Calculated properties

half-Heusler PdSbYb was studied in HSE06, where its DOS within ~0.4 eV of EF equals 1.172 states/eV per atom.
Within MACE-MPA-0 (machine-learned potential), Co6GeNb4Si in P-6m2 (2:2 superlattice) is found to have an E_f of -0.39 eV per atom.